Pb3Hg3SeTe4S [Cm, No. 8]; DFT-LDA (remark: doubtful: it includes the strain energy of another functional's geometry); Pb3Hg3SeTe5–Pb3Hg3SeS5 mixing energy (Cm endmembers as reference) 15.78 meV per atom